Simulation summary

[PBE0-D3(BJ)/SMD//B3LYP-D4 with no outer waters and a literature proton hydration energy] ionization of [Zr(C₂H₄NO₂)(OH)₃(H₂O)] in water to its conjugate base [Zr(C₂H₄NO₂)(OH)₄]⁻ and H⁺, ligand, in any protonation state: glycinate (remark: the same calculation in ωB97M-V/SMD missed its lab check; the method's mean absolute error on like measurements is 4.1 log units): pKa at 25 °C = 9.8
[DLPNO-CCSD(T)/CBS//B3LYP-D4 plus ωB97M-V/SMD solvation with no outer waters and a literature proton hydration energy] reaction [SiF₄(OH)]⁻ + H₂O ⇌ [SiF₄(OH)₂]²⁻ + H⁺ in aqueous solution (remark: the same calculation in ωB97M-V/SMD missed its lab check; the method's mean absolute error on like measurements is 4.4 log units): pKa at 25 °C = 18.5
[r2SCAN-D4/SMD//B3LYP-D4 with no outer waters and a literature proton hydration energy] the aqueous equilibrium [TaOF3(OH)(H2O)]⁻ ⇌ [TaOF3(OH)2]²⁻ + H⁺ (remark: the same calculation in ωB97M-V/SMD missed its lab check; the method's mean absolute error on like measurements is 4.0 log units): pKa at 25 °C = 10.7
[PBE0-D3(BJ)/SMD//B3LYP-D4 with no outer waters and a literature proton hydration energy] the aqueous equilibrium [Ga(OH)3(H2O)2] ⇌ [Ga(OH)4]⁻ + H2O + H⁺ (remark: the same calculation in ωB97M-V/SMD missed its lab check; the method's mean absolute error on like measurements is 4.1 log units): pKa at 25 °C = 3.1
[r2SCAN-D4/SMD//B3LYP-D4 with 12 explicit outer waters] acid dissociation C₆H₁₄NO₄⁺ ⇌ C₆H₁₃NO₄ + H⁺ in water, ligand, in any protonation state: bicinate (remark: the method's mean absolute error on like measurements is 2.0 log units): pKa at 25 °C = -1.9
[LC-ωPBE-D3(BJ)/SMD//B3LYP-D4 with no outer waters and a literature proton hydration energy] ionization of [Zr(O₂)(OH)₂(H₂O)₂] in water to its conjugate base [Zr(O₂)(OH)₃(H₂O)]⁻ and H⁺, ligand, in any protonation state: peroxide (remark: the same calculation in ωB97M-V/SMD missed its lab check; the method's mean absolute error on like measurements is 4.1 log units): pKa at 25 °C = 8.7
[LC-ωPBE-D3(BJ)/SMD//B3LYP-D4 with no outer waters and a literature proton hydration energy] aqueous deprotonation reaction [Hg(OH)(H₂O)₂]⁺ → [Hg(OH)₂(H₂O)] + H⁺ (remark: the same calculation in ωB97M-V/SMD missed its lab check; the method's mean absolute error on like measurements is 4.1 log units): pKa at 25 °C = -0.3
[PBE0-D3(BJ)/SMD//B3LYP-D4 with 12 explicit outer waters] aqueous deprotonation reaction [Ru(SO₄)(H₂O)₅]⁺ → [Ru(SO₄)(OH)(H₂O)₄] + H⁺, ligand, in any protonation state: sulfate (remark: the same calculation in ωB97M-V/SMD missed its lab check; the method's mean absolute error on like measurements is 2.2 log units; a structure keeps a stray imaginary mode): pKa at 25 °C = 2.9
[LC-ωPBE-D3(BJ)/SMD//B3LYP-D4 with no outer waters and a literature proton hydration energy] aqueous equilibrium [MoOCl(OH)3(H2O)]⁻ ⇌ [MoO2Cl(OH)2]²⁻ + H2O + H⁺ (remark: the same calculation in ωB97M-V/SMD missed its lab check; the method's mean absolute error on like measurements is 4.1 log units): pKa at 25 °C = 15.6
[PBE0-D3(BJ)/SMD//B3LYP-D4 with 12 explicit outer waters] aqueous equilibrium C6H5O7³⁻ ⇌ C6H4O7⁴⁻ + H⁺, ligand, in any protonation state: citrate (remark: the method's mean absolute error on like measurements is 1.6 log units): pKa at 25 °C = 18.9
[r2SCAN-D4/SMD//B3LYP-D4 with 12 explicit outer waters] aqueous protolytic equilibrium [CoCl(H₂O)₅]²⁺ ⇄ [CoCl(OH)(H₂O)₄]⁺ + H⁺ (remark: the same calculation in ωB97M-V/SMD missed its lab check; the method's mean absolute error on like measurements is 2.6 log units; a species may have a lower form): pKa at 25 °C = 1.7
[r2SCAN-D4/SMD//B3LYP-D4 with 12 explicit outer waters] the aqueous equilibrium [Ru(C3H4N2)(H2O)5]³⁺ ⇌ [Ru(C3H4N2)(OH)(H2O)4]²⁺ + H⁺, ligand, in any protonation state: imidazole (remark: the same calculation in ωB97M-V/SMD missed its lab check; the method's mean absolute error on like measurements is 2.6 log units): pKa at 25 °C = -5.7
[r2SCAN-D4/SMD//B3LYP-D4 with 12 explicit outer waters] ionization equilibrium MoO₂Cl(OH)(H₂O)₂ ⇄ H⁺ + MoO₃Cl⁻ + 2 H₂O in aqueous medium (remark: the same calculation in ωB97M-V/SMD missed its lab check; the method's mean absolute error on like measurements is 2.6 log units): pKa at 25 °C = 4.0
[LC-ωPBE-D3(BJ)/SMD//B3LYP-D4 with no outer waters and a literature proton hydration energy] aqueous protolytic equilibrium [Fe(C₆H₅N₃)(H₂O)₅]²⁺ ⇄ [Fe(C₆H₄N₃)(H₂O)₅]⁺ + H⁺, ligand, in any protonation state: benzotriazole (remark: the same calculation in ωB97M-V/SMD missed its lab check; the method's mean absolute error on like measurements is 4.1 log units): pKa at 25 °C = 8.5
[ωB97M-V/C-PCM//B3LYP-D4 with no outer waters and a literature proton hydration energy] dissociation C₃H₄N₂ ⇌ C₃H₃N₂⁻ + H⁺ in water, ligand, in any protonation state: imidazole (remark: the same calculation in ωB97M-V/SMD missed its lab check): pKa at 25 °C = 17.7
[ωB97M-V/SMD//B3LYP-D4 with 12 explicit outer waters plus a DLPNO-CCSD(T) correction found without them] acid dissociation [Hf(OH)₅(H₂O)]⁻ ⇌ [Hf(OH)₆]²⁻ + H⁺ in aqueous solution (remark: the same calculation in ωB97M-V/SMD missed its lab check; the method's mean absolute error on like measurements is 1.9 log units; a structure keeps a stray imaginary mode): pKa at 25 °C = 9.9
[r2SCAN-D4/SMD//B3LYP-D4 with 12 explicit outer waters] the aqueous equilibrium [Te(OH)3(H2O)2]⁺ ⇌ [TeO(OH)2(H2O)2] + H⁺ (remark: the same calculation in ωB97M-V/SMD missed its lab check; the method's mean absolute error on like measurements is 2.6 log units): pKa at 25 °C = 0.3
[r2SCAN-D4/SMD//B3LYP-D4 with no outer waters and a literature proton hydration energy] ionization of [HfF(OH)₃(H₂O)₂] in water to its conjugate base [HfF(OH)₄(H₂O)]⁻ and H⁺ (remark: the same calculation in ωB97M-V/SMD missed its lab check; the method's mean absolute error on like measurements is 4.0 log units): pKa at 25 °C = 8.6
[r2SCAN-D4/SMD//B3LYP-D4 with no outer waters and a literature proton hydration energy] the aqueous equilibrium [CeCl(H2O)7]²⁺ ⇌ [CeCl(OH)(H2O)6]⁺ + H⁺ (remark: the same calculation in ωB97M-V/SMD missed its lab check; the method's mean absolute error on like measurements is 4.0 log units; Ce's f orbital was held fixed, which can move it by several kJ/mol): pKa at 25 °C = 7.7
[r2SCAN-D4/SMD//B3LYP-D4 with 12 explicit outer waters] the aqueous equilibrium [Co(C2H7NO)(H2O)4]²⁺ ⇌ [Co(C2H7NO)(OH)(H2O)3]⁺ + H⁺, ligand, in any protonation state: ethanolamine (remark: the same calculation in ωB97M-V/SMD missed its lab check; the method's mean absolute error on like measurements is 2.6 log units): pKa at 25 °C = 4.6
[r2SCAN-D4/SMD//B3LYP-D4 with no outer waters and a literature proton hydration energy] aqueous protolytic equilibrium [WO(OH)₂(H₂O)₃]²⁺ ⇄ [WO₂(OH)(H₂O)₃]⁺ + H⁺ (remark: the same calculation in ωB97M-V/SMD missed its lab check; the method's mean absolute error on like measurements is 4.0 log units): pKa at 25 °C = -12.8
[ωB97M-V/SMD//B3LYP-D4 with 12 explicit outer waters] aqueous equilibrium [Ce(H2PO4)(H2O)8]³⁺ ⇌ [Ce(H2PO4)(OH)(H2O)6]²⁺ + H2O + H⁺, ligand, in any protonation state: phosphate (remark: this method missed its lab check; the method's mean absolute error on like measurements is 1.6 log units): pKa at 25 °C = -2.2, standard Gibbs energy of reaction at 25 °C = -12.4 kJ/mol
[DLPNO-CCSD(T)/CBS//B3LYP-D4 plus ωB97M-V/SMD solvation with no outer waters and a literature proton hydration energy] ionization of [TaO(OH)₃(H₂O)₂] in water to its conjugate base [TaO(OH)₄(H₂O)]⁻ and H⁺ (remark: the same calculation in ωB97M-V/SMD missed its lab check; the method's mean absolute error on like measurements is 4.4 log units): pKa at 25 °C = 7.6
[PBE0-D3(BJ)/SMD//B3LYP-D4 with no outer waters and a literature proton hydration energy] acid ionization of [MoOF(OH)₂(H₂O)₂] to [MoOF(OH)₃]⁻ and H⁺ with loss of H₂O in aqueous solution (remark: the same calculation in ωB97M-V/SMD missed its lab check; the method's mean absolute error on like measurements is 4.1 log units): pKa at 25 °C = 0.8